Simulation summary

| Crystal | Method | Remark | Reaction energy E_rxn, non-interacting separate adsorbates [eV] |
|---|---|---|---|
| CH3C(O)CHCCHC* → CH2C(O)CHCCHC* + H* on Ru(0001) | optB88-vdW//rev-vdW-DF2 | not checked against measurements | -0.23 |